Relaxed structures from a DFT study of interstitial H near the interface of SiO2 on Si(001) (model 2)

They can include metastable forms and reference structures, such as a clean host or a free molecule. Learned potentials proposed many of the starting structures, and made any amorphous part.

A periodic cell (H7O84Si167, charge -1), relaxed in r2SCAN:
258
Lattice="12.1738 0 0 0 12.1738 0 0.0833 -0.0539 29.9199" pbc="T T T"
H 12.126 8.177 0.054
Si 9.073 6.945 0.205
Si 7.026 10.743 0.54
Si 4.113 5.25 0.671
O 7.856 7.928 0.661
Si 0.939 0.404 0.815
O 8.613 5.568 0.922
H 3.529 1.235 1.122
Si 10.066 3.005 1.097
O 3.876 6.803 1.056
Si 11.169 7.752 1.091
O 2.051 11.42 1.14
Si 4.915 1.761 1.224
Si 0.028 4.093 1.222
Si 10.913 11.639 1.257
Si 7.322 8.838 1.941
O 2.996 9.103 1.881
Si 6.151 0.053 2.214
Si 8.741 4.59 2.233
Si 1.141 2.332 2.298
Si 4.744 3.761 2.373
Si 3.549 7.653 2.415
Si 9.929 1.145 2.484
Si 12.062 6.066 2.464
Si 11 9.652 2.466
Si 2.519 10.565 2.456
Si 6.747 4.273 3.537
Si 5.596 8.002 3.508
Si 7.937 0.658 3.636
Si 9.038 9.187 3.621
Si 4.358 11.498 3.617
Si 2.964 3.005 3.683
Si 1.805 6.678 3.702
Si 10.28 5.457 3.822
Si 0.643 10.222 3.829
Si 11.656 1.809 3.878
Si 6.14 6.128 4.899
Si 3.687 1.165 4.98
Si 7.32 2.475 4.99
Si 9.646 7.348 5.046
Si 4.949 9.717 5.019
Si 8.5 10.992 5.021
Si 2.401 4.842 5.051
Si 0.059 12.104 5.135
Si 10.979 3.653 5.16
Si 1.23 8.429 5.17
Si 4.303 5.48 6.31
Si 1.905 0.563 6.424
Si 5.501 1.827 6.352
Si 9.12 3.03 6.431
Si 7.865 6.704 6.409
Si 11.508 7.887 6.435
Si 3.114 9.093 6.403
Si 6.713 10.362 6.411
Si 10.344 11.538 6.409
Si 0.627 4.275 6.483
Si 4.903 3.659 7.713
Si 3.693 7.273 7.748
Si 6.109 0.014 7.75
Si 9.746 1.19 7.772
Si 1.262 2.407 7.769
Si 8.511 4.872 7.77
Si 12.151 6.09 7.821
Si 7.288 8.533 7.774
Si 10.945 9.726 7.786
Si 2.499 10.917 7.778
Si 7.931 0.583 9.133
Si 11.594 1.794 9.117
Si 3.091 3.035 9.104
Si 6.701 4.249 9.134
Si 1.846 6.716 9.119
Si 5.478 7.914 9.141
Si 9.114 9.123 9.134
Si 0.634 10.332 9.112
Si 4.309 11.559 9.132
Si 10.326 5.466 9.161
Si 2.47 4.87 10.441
Si 3.681 1.2 10.486
Si 7.307 2.397 10.486
Si 10.948 3.609 10.476
Si 6.118 6.1 10.487
Si 9.729 7.321 10.498
Si 1.239 8.536 10.505
Si 4.894 9.748 10.514
Si 8.533 10.941 10.515
Si 0.033 12.145 10.493
Si 0.633 4.256 11.765
Si 4.288 5.48 11.818
Si 11.553 7.954 11.844
Si 1.869 0.563 11.863
Si 5.495 1.774 11.865
Si 9.12 2.999 11.853
Si 7.921 6.73 11.875
Si 3.059 9.172 11.876
Si 6.72 10.33 11.893
Si 10.385 11.534 11.859
Si 1.247 2.437 13.119
Si 12.136 6.069 13.09
Si 9.722 1.155 13.217
Si 4.916 3.641 13.161
Si 8.511 4.862 13.162
Si 3.716 7.327 13.162
Si 7.393 8.565 13.294
Si 10.992 9.758 13.297
Si 2.451 10.948 13.341
Si 6.05 12.114 13.276
Si 1.793 6.757 14.359
Si 11.601 1.834 14.463
Si 3.082 3.016 14.468
Si 10.321 5.506 14.476
Si 7.885 0.514 14.609
Si 6.71 4.267 14.553
Si 5.544 7.899 14.572
Si 9.235 9.136 14.724
Si 0.614 10.368 14.744
Si 4.284 11.475 14.762
Si 2.38 4.914 15.628
Si 10.912 3.635 15.783
Si 3.652 1.268 15.944
Si 7.368 2.432 15.864
Si 5.983 6.034 15.942
Si 9.672 7.178 15.938
Si 12.149 0.159 16.003
Si 1.269 8.415 15.966
Si 4.913 9.547 16.144
Si 8.526 10.968 16.144
H 7.953 6.475 16.932
Si 0.54 4.476 16.969
Si 3.915 5.964 17.015
Si 11.665 7.367 17.091
Si 10.102 0.286 17.236
Si 5.523 1.985 17.197
Si 9.318 2.612 17.186
O 7.009 6.259 17.205
Si 1.784 0.915 17.332
Si 3.237 8.25 17.297
O 0.063 5.913 17.624
Si 6.795 9.958 17.552
O 5.233 3.334 18.059
H 2.151 11.961 18.226
O 5.961 0.858 18.276
Si 1.424 2.99 18.513
O 11.41 8.156 18.499
O 9.14 3.368 18.662
Si 4.192 4.396 18.701
O 3.009 8.527 18.913
Si 6.007 11.601 19.012
O 2.839 3.576 19.109
O 9.871 10.152 19.173
O 8.863 7.796 19.378
Si 7.329 8.41 19.37
Si 10.466 11.642 19.387
Si 10.255 8.624 19.499
O 4.516 11.323 19.612
O 6.214 7.257 19.663
O 0.406 2.873 19.776
O 12.034 11.649 19.864
O 4.869 4.97 20.054
Si 8.881 3.218 20.253
O 7.019 11.72 20.281
O 7.864 1.993 20.508
Si 2.913 8.318 20.515
O 9.622 0.078 20.636
H 7.261 9.286 20.562
Si 5.336 6.377 20.694
O 2.308 0.008 20.794
O 1.404 7.918 20.936
Si 8.097 0.479 21.022
O 10.276 2.895 21.01
O 8.212 4.508 20.983
O 10.937 8.632 20.963
Si 3.638 11.252 20.96
O 3.991 7.224 21.054
Si 11.864 2.723 21.204
O 3.227 9.722 21.242
Si 0.731 12.078 21.17
Si 12.16 7.89 21.707
O 0.137 1.279 21.78
O 11.702 6.343 21.794
O 6.239 5.949 21.985
O 4.536 11.731 22.212
O 0.141 3.823 22.288
Si 7.311 4.773 22.314
O 0.648 10.951 22.303
H 7.937 0.36 22.475
O 6.594 3.38 22.768
Si 12.006 5.258 22.935
O 0.073 8.6 23.177
O 8.227 5.219 23.587
Si 12.206 10.176 23.558
O 1.141 5.77 23.715
Si 4.577 -0.002 23.756
O 4.942 1.565 23.773
O 10.702 10.738 23.793
O 10.808 5.264 24.005
Si 6.102 2.62 24.109
O 3.122 11.892 24.411
Si 9.411 4.774 24.603
O 5.69 11.381 24.609
O 9.52 3.159 24.72
O 8.193 10.635 24.765
O 7.307 1.823 24.862
O 0.952 10.45 24.875
O 3.231 5.212 25.017
O 5.605 6.345 24.969
O 6.313 8.87 24.953
Si 9.714 11.085 25.023
O 5.482 3.733 25.095
O 9.655 0.525 25.241
Si 1.645 5.395 25.185
Si 6.712 10.387 25.339
Si 8.82 1.901 25.448
Si 4.737 5.089 25.505
Si 2.373 10.951 25.482
O 0.973 3.97 25.615
Si 6.046 7.595 25.889
O 3.311 9.691 25.877
O 9.203 5.448 26.068
O 1.275 6.616 26.191
O 10.288 10.165 26.224
O 2.916 2.437 26.554
O 7.384 7.245 26.725
O 0.452 1.549 26.817
Si 1.383 2.9 26.769
O 4.859 7.903 26.944
O 2.138 11.733 26.876
O 8.776 2.23 27.028
O 6.659 10.54 26.971
O 4.72 5.152 27.123
H 3.631 2.643 27.165
Si 8.281 6.018 27.27
Si 3.728 8.992 27.286
O 12.013 8.496 27.492
Si 1.087 7.424 27.584
Si 11.117 9.866 27.567
Si 0.898 0.219 27.666
O 7.302 4.81 27.754
O 11.992 11.205 27.843
O 2.421 8.291 27.929
O 5.433 2.913 28.081
O 1.159 3.68 28.151
Si 5.769 4.505 28.153
O 5.503 0.293 28.268
O 4.409 10.056 28.315
Si 5.828 10.865 28.355
O 9.282 0.147 28.497
Si 8.879 1.716 28.54
O 9.157 6.582 28.517
O 0.916 6.269 28.726
O 9.999 9.778 28.762
Si 5.864 1.672 29.047
O 1.275 0.728 29.161
O 7.458 1.818 29.3
Si 1.314 4.782 29.301
O 9.881 2.642 29.404
O 5.497 5.124 29.611
Si 9.391 11.088 29.587
O 2.886 4.727 29.755

A periodic cell (H7O84Si167, net moment 1 μB), relaxed in r2SCAN:
258
Lattice="12.1738 0 0 0 12.1738 0 0.0833 -0.0539 29.9199" pbc="T T T"
H 12.121 8.177 0.055
Si 9.066 6.948 0.206
Si 7.023 10.746 0.537
Si 4.107 5.249 0.669
O 7.849 7.932 0.66
Si 0.932 0.405 0.814
O 8.602 5.573 0.924
H 3.524 1.232 1.115
Si 10.059 3.006 1.087
O 3.867 6.801 1.057
Si 11.162 7.753 1.09
O 2.042 11.42 1.141
Si 4.909 1.76 1.217
Si 0.022 4.094 1.216
Si 10.907 11.64 1.254
Si 7.313 8.841 1.937
O 2.984 9.099 1.885
Si 6.143 0.052 2.21
Si 8.732 4.588 2.228
Si 1.132 2.332 2.295
Si 4.735 3.757 2.37
Si 3.539 7.649 2.415
Si 9.919 1.147 2.478
Si 12.052 6.064 2.462
Si 10.991 9.653 2.463
Si 2.51 10.563 2.454
Si 6.738 4.271 3.533
Si 5.587 8 3.506
Si 7.927 0.659 3.631
Si 9.029 9.185 3.618
Si 4.35 11.496 3.614
Si 2.955 3.003 3.679
Si 1.793 6.673 3.702
Si 10.27 5.453 3.819
Si 0.633 10.22 3.827
Si 11.645 1.808 3.873
Si 6.129 6.125 4.895
Si 3.675 1.163 4.976
Si 7.308 2.474 4.987
Si 9.635 7.345 5.042
Si 4.937 9.714 5.015
Si 8.488 10.992 5.014
Si 2.39 4.836 5.05
Si 0.046 12.103 5.13
Si 10.969 3.65 5.157
Si 1.218 8.426 5.166
Si 5.489 1.825 6.348
Si 4.291 5.477 6.306
Si 1.892 0.561 6.42
Si 9.109 3.027 6.428
Si 7.854 6.701 6.405
Si 11.496 7.883 6.431
Si 3.101 9.09 6.399
Si 6.702 10.359 6.405
Si 10.33 11.538 6.402
Si 0.614 4.267 6.484
Si 6.096 0.01 7.744
Si 4.888 3.656 7.71
Si 3.68 7.27 7.743
Si 9.733 1.186 7.768
Si 1.245 2.398 7.773
Si 8.5 4.869 7.765
Si 12.139 6.085 7.816
Si 7.276 8.53 7.768
Si 10.929 9.725 7.777
Si 2.484 10.915 7.771
Si 7.919 0.577 9.127
Si 11.576 1.782 9.124
Si 3.075 3.032 9.104
Si 6.69 4.244 9.128
Si 1.833 6.712 9.115
Si 5.464 7.912 9.134
Si 9.102 9.12 9.128
Si 0.614 10.334 9.101
Si 4.295 11.559 9.122
Si 10.316 5.459 9.156
Si 2.457 4.868 10.441
Si 3.666 1.196 10.481
Si 7.29 2.388 10.478
Si 10.934 3.602 10.478
Si 6.103 6.094 10.476
Si 9.719 7.315 10.489
Si 1.219 8.54 10.488
Si 4.876 9.748 10.502
Si 8.519 10.935 10.512
Si 12.19 12.131 10.505
Si 9.104 2.977 11.847
Si 0.622 4.244 11.767
Si 4.28 5.476 11.815
Si 11.541 7.948 11.836
Si 1.856 0.564 11.863
Si 5.479 1.769 11.861
Si 7.91 6.726 11.859
Si 3.03 9.185 11.852
Si 6.699 10.334 11.881
Si 10.363 11.514 11.876
Si 1.243 2.435 13.13
Si 8.485 4.848 13.136
Si 12.151 6.074 13.083
Si 3.693 7.341 13.124
Si 9.714 1.145 13.228
Si 4.908 3.637 13.161
Si 7.364 8.559 13.271
Si 10.983 9.728 13.315
Si 2.438 10.95 13.335
Si 6.035 12.113 13.273
Si 10.331 5.422 14.423
Si 1.807 6.744 14.36
Si 11.599 1.819 14.471
Si 3.082 3.014 14.48
Si 5.502 7.924 14.534
Si 7.869 0.514 14.609
Si 6.708 4.26 14.552
Si 9.171 9.154 14.73
Si 0.606 10.374 14.747
Si 4.269 11.484 14.758
Si 2.408 4.919 15.648
Si 10.93 3.615 15.806
Si 5.945 6.064 15.826
Si 7.369 2.432 15.867
Si 9.786 7.161 15.867
Si 1.301 8.423 15.942
Si 12.146 0.153 16.02
Si 3.65 1.266 15.957
Si 4.903 9.559 16.131
Si 8.509 10.986 16.167
O 8.589 6.528 16.849
Si 0.567 4.467 16.982
Si 3.965 5.977 17.034
Si 11.752 7.37 17.118
Si 5.529 1.983 17.201
Si 9.314 2.609 17.196
Si 10.1 0.288 17.257
Si 1.788 0.898 17.35
Si 3.252 8.257 17.297
Si 6.774 9.972 17.554
O 0.094 5.906 17.656
H 8.708 6.678 17.798
O 5.253 3.336 18.062
H 2.155 11.936 18.233
O 5.987 0.861 18.278
Si 1.434 2.973 18.53
O 11.404 8.16 18.496
O 9.126 3.373 18.664
Si 4.206 4.387 18.71
O 2.995 8.557 18.899
Si 6.005 11.611 19.026
O 2.853 3.57 19.104
O 9.875 10.163 19.198
O 8.876 7.815 19.352
Si 7.32 8.42 19.364
Si 10.469 11.658 19.413
O 6.285 7.161 19.528
Si 10.28 8.647 19.521
O 4.514 11.348 19.62
O 0.421 2.871 19.794
O 12.039 11.665 19.871
O 4.88 4.958 20.065
Si 8.883 3.207 20.261
O 7.037 11.7 20.279
O 7.863 1.984 20.514
Si 2.934 8.338 20.504
Si 5.383 6.376 20.647
H 7.202 9.216 20.604
O 9.624 0.078 20.665
O 2.311 0.026 20.803
O 1.44 7.9 20.942
Si 8.094 0.474 21.041
O 10.282 2.881 20.999
O 8.226 4.509 20.977
O 4.073 7.277 20.985
O 10.969 8.629 20.969
Si 3.64 11.273 20.975
Si 11.869 2.721 21.22
O 3.228 9.739 21.237
Si 0.736 12.084 21.185
Si 12.195 7.883 21.722
O 0.137 1.279 21.799
O 11.72 6.343 21.792
O 6.294 5.996 21.941
O 4.547 11.74 22.22
O 0.132 3.824 22.298
Si 7.327 4.791 22.312
O 0.654 10.941 22.298
H 7.914 0.355 22.489
O 6.579 3.416 22.757
Si 12.013 5.263 22.946
O 0.101 8.599 23.183
O 8.242 5.228 23.583
Si 12.216 10.177 23.565
O 1.153 5.775 23.713
Si 4.587 0.012 23.767
O 4.952 1.579 23.764
O 10.707 10.729 23.787
O 10.813 5.286 24.01
Si 6.108 2.639 24.102
O 3.129 11.905 24.414
Si 9.421 4.783 24.609
O 5.701 11.395 24.614
O 9.538 3.168 24.717
O 7.324 1.84 24.83
O 8.198 10.639 24.762
O 6.315 8.878 24.948
O 0.959 10.465 24.876
O 3.237 5.21 25.014
O 5.607 6.351 24.96
Si 9.72 11.088 25.02
O 5.495 3.742 25.099
O 9.665 0.531 25.222
Si 1.653 5.397 25.188
Si 6.719 10.391 25.341
Si 8.831 1.907 25.436
Si 4.743 5.096 25.506
Si 2.381 10.964 25.487
O 0.973 3.972 25.607
Si 6.048 7.601 25.883
O 3.316 9.701 25.876
O 9.203 5.452 26.071
O 1.281 6.618 26.19
O 10.296 10.172 26.221
O 2.916 2.447 26.545
O 7.385 7.249 26.72
O 0.452 1.551 26.814
Si 1.381 2.903 26.764
O 4.859 7.907 26.936
O 2.144 11.742 26.881
O 8.772 2.227 27.016
O 6.664 10.541 26.972
O 4.724 5.162 27.123
H 3.628 2.639 27.166
Si 8.279 6.023 27.272
Si 3.729 8.995 27.284
O 12.014 8.498 27.489
Si 1.09 7.428 27.583
Si 11.121 9.868 27.566
Si 0.898 0.224 27.668
O 7.302 4.814 27.757
O 11.997 11.206 27.845
O 2.422 8.295 27.926
O 5.429 2.917 28.078
O 1.154 3.685 28.143
Si 5.769 4.509 28.154
O 5.5 0.295 28.262
O 4.411 10.057 28.314
Si 5.828 10.868 28.353
O 9.278 0.146 28.49
Si 8.875 1.716 28.531
O 9.154 6.588 28.518
O 0.917 6.273 28.726
O 9.999 9.78 28.758
Si 5.861 1.674 29.04
O 1.27 0.735 29.163
O 7.456 1.819 29.292
Si 1.312 4.784 29.296
O 9.878 2.642 29.396
O 5.494 5.124 29.614
Si 9.388 11.089 29.58
O 2.882 4.724 29.753

A periodic cell (H7O84Si167, charge -1), relaxed in r2SCAN:
258
Lattice="12.1738 0 0 0 12.1738 0 0.0833 -0.0539 29.9199" pbc="T T T"
H 12.126 8.187 0.059
Si 9.076 6.95 0.201
Si 7.028 10.742 0.535
Si 4.117 5.238 0.67
O 7.854 7.928 0.656
Si 0.94 0.401 0.81
O 8.614 5.569 0.91
H 3.526 1.226 1.107
Si 10.064 3.003 1.074
O 3.86 6.789 1.053
Si 11.168 7.754 1.091
O 2.046 11.413 1.136
Si 4.912 1.753 1.215
Si 0.028 4.091 1.222
Si 10.912 11.637 1.249
Si 7.316 8.837 1.934
O 2.985 9.092 1.877
Si 6.146 0.046 2.208
Si 8.738 4.586 2.218
Si 1.135 2.326 2.294
Si 4.739 3.749 2.371
Si 3.54 7.643 2.41
Si 9.92 1.145 2.467
Si 12.056 6.064 2.461
Si 10.992 9.653 2.463
Si 2.513 10.556 2.45
Si 6.743 4.269 3.526
Si 5.588 7.995 3.499
Si 7.93 0.658 3.626
Si 9.029 9.185 3.615
Si 4.352 11.49 3.61
Si 2.957 2.998 3.678
Si 1.797 6.672 3.702
Si 10.272 5.454 3.813
Si 0.636 10.218 3.824
Si 11.644 1.806 3.866
Si 6.131 6.121 4.889
Si 3.676 1.157 4.971
Si 7.31 2.474 4.982
Si 2.392 4.834 5.047
Si 9.637 7.345 5.037
Si 4.938 9.709 5.011
Si 8.489 10.992 5.011
Si 10.971 3.65 5.149
Si 0.045 12.102 5.124
Si 1.22 8.426 5.165
Si 5.487 1.824 6.342
Si 4.293 5.475 6.303
Si 1.892 0.561 6.412
Si 9.111 3.029 6.419
Si 7.857 6.699 6.399
Si 11.497 7.884 6.428
Si 3.102 9.091 6.399
Si 6.702 10.358 6.401
Si 10.331 11.537 6.398
Si 0.615 4.266 6.478
Si 6.094 0.01 7.736
Si 4.882 3.652 7.709
Si 3.682 7.269 7.739
Si 9.736 1.19 7.759
Si 1.248 2.396 7.766
Si 8.499 4.867 7.759
Si 12.138 6.083 7.809
Si 7.282 8.528 7.761
Si 10.933 9.726 7.776
Si 2.481 10.92 7.769
Si 7.919 0.582 9.111
Si 11.581 1.778 9.114
Si 3.067 3.034 9.11
Si 6.687 4.238 9.119
Si 1.83 6.711 9.107
Si 5.469 7.916 9.125
Si 9.106 9.119 9.124
Si 0.616 10.337 9.105
Si 4.288 11.574 9.118
Si 10.316 5.455 9.151
Si 2.432 4.871 10.445
Si 3.665 1.206 10.496
Si 7.29 2.385 10.472
Si 10.937 3.594 10.466
Si 6.095 6.089 10.461
Si 9.723 7.311 10.484
Si 1.223 8.536 10.485
Si 4.879 9.759 10.482
Si 8.529 10.948 10.494
Si 12.193 12.138 10.508
Si 9.117 2.95 11.828
Si 0.597 4.247 11.784
Si 4.263 5.483 11.798
Si 7.903 6.714 11.837
Si 11.547 7.942 11.836
Si 3.043 9.19 11.837
Si 6.696 10.38 11.846
Si 1.852 0.577 11.877
Si 5.484 1.79 11.873
Si 10.365 11.514 11.874
Si 8.491 4.818 13.097
Si 12.111 6.072 13.113
Si 3.667 7.337 13.114
Si 9.72 1.134 13.241
Si 1.222 2.444 13.155
Si 4.887 3.666 13.164
Si 7.344 8.586 13.19
Si 10.992 9.722 13.305
Si 2.442 10.94 13.322
Si 6.062 12.145 13.288
Si 1.793 6.726 14.364
Si 11.603 1.762 14.505
Si 3.071 3.04 14.493
Si 6.719 4.255 14.524
Si 10.28 5.405 14.458
Si 5.491 7.968 14.473
Si 7.905 0.504 14.656
Si 9.132 9.148 14.652
Si 0.628 10.339 14.739
Si 4.267 11.507 14.737
Si 2.526 4.978 15.694
Si 10.95 3.58 15.806
Si 6.325 6.221 15.776
Si 9.393 7.119 15.823
Si 7.416 2.457 15.875
Si 1.157 8.344 15.946
Si 12.145 0.073 16.033
Si 3.655 1.284 15.954
Si 4.86 9.573 16.098
Si 8.559 10.928 16.152
O 7.814 6.781 16.352
Si 0.578 4.509 16.955
Si 4.21 6.035 17.023
Si 11.464 7.316 17.099
Si 10.109 0.266 17.181
Si 5.557 1.994 17.181
Si 9.091 3.398 17.241
Si 1.78 0.914 17.335
H 8.681 4.835 17.289
Si 3.205 8.228 17.266
Si 6.767 9.952 17.506
O 12.099 5.888 17.606
O 5.271 3.328 18.072
H 2.2 11.995 18.249
O 6.014 0.866 18.253
Si 1.418 3.011 18.513
O 11.301 8.168 18.47
Si 4.237 4.402 18.7
O 9.15 3.106 18.866
O 3.002 8.546 18.875
Si 6.069 11.611 18.991
O 2.849 3.626 19.051
Si 7.27 8.381 19.311
O 9.821 10.164 19.326
Si 10.526 11.633 19.308
O 8.816 7.808 19.379
O 6.237 7.112 19.466
Si 10.207 8.632 19.545
O 4.591 11.349 19.63
O 0.423 2.921 19.799
O 12.096 11.618 19.823
O 4.875 4.922 20.098
O 7.143 11.71 20.204
Si 8.911 3.139 20.449
O 9.734 0.197 20.536
Si 2.942 8.331 20.478
H 7.06 9.184 20.54
Si 5.374 6.361 20.632
O 2.355 -0.002 20.795
O 7.903 1.958 20.898
O 1.441 7.919 20.917
O 8.225 4.492 21.044
O 4.056 7.252 20.971
O 10.944 8.545 20.972
Si 3.691 11.257 20.96
Si 8.215 0.38 21.061
Si 0.769 12.052 21.139
O 10.34 2.955 21.184
O 3.273 9.723 21.214
Si 11.93 2.724 21.25
Si 12.202 7.849 21.7
O 0.195 1.255 21.76
O 11.791 6.29 21.777
O 6.304 6.041 21.933
O 4.581 11.717 22.226
O 0.277 3.791 22.344
Si 7.308 4.825 22.343
O 0.665 10.92 22.27
H 8.11 -0.025 22.467
O 6.492 3.498 22.81
Si 12.067 5.229 22.947
O 0.103 8.576 23.163
Si 12.227 10.156 23.533
O 8.229 5.243 23.623
Si 4.603 0.001 23.765
O 4.945 1.573 23.776
O 1.163 5.793 23.755
O 10.721 10.717 23.776
O 10.826 5.246 23.972
Si 6.088 2.646 24.119
O 3.146 11.885 24.411
Si 9.437 4.778 24.603
O 5.72 11.395 24.626
O 9.544 3.163 24.728
O 7.33 1.838 24.797
O 0.97 10.442 24.85
O 8.216 10.605 24.773
O 6.313 8.866 24.946
O 5.611 6.327 24.973
Si 9.736 11.075 25.008
O 3.244 5.188 25.055
O 9.662 0.518 25.212
O 5.482 3.701 25.179
Si 1.66 5.391 25.217
Si 6.731 10.377 25.341
Si 8.828 1.896 25.421
Si 4.75 5.079 25.54
Si 2.383 10.944 25.472
O 0.977 3.964 25.625
Si 6.056 7.588 25.881
O 3.317 9.683 25.876
O 9.244 5.45 26.074
O 1.296 6.606 26.227
O 10.324 10.171 26.215
O 2.906 2.416 26.599
O 7.402 7.239 26.706
O 0.447 1.543 26.822
Si 1.375 2.896 26.784
O 4.875 7.904 26.942
O 2.136 11.725 26.864
O 8.751 2.205 27.007
O 6.678 10.525 26.974
H 3.631 2.679 27.176
O 4.74 5.176 27.157
Si 8.305 6.021 27.263
Si 3.741 8.991 27.286
O 12.028 8.495 27.505
Si 1.105 7.427 27.61
Si 11.131 9.864 27.569
Si 0.906 0.214 27.666
O 7.327 4.816 27.762
O 2.439 8.295 27.944
O 12.003 11.2 27.862
O 5.452 2.922 28.089
O 1.132 3.688 28.156
Si 5.795 4.513 28.171
O 5.521 0.295 28.253
O 4.421 10.061 28.309
Si 5.842 10.865 28.349
O 9.286 0.141 28.486
Si 8.878 1.709 28.523
O 9.171 6.597 28.511
O 0.935 6.278 28.758
O 9.999 9.774 28.752
Si 5.873 1.67 29.042
O 1.288 0.729 29.158
O 7.468 1.811 29.303
Si 1.323 4.78 29.31
O 9.886 2.641 29.379
O 5.52 5.121 29.634
Si 9.393 11.083 29.577
O 2.902 4.704 29.74
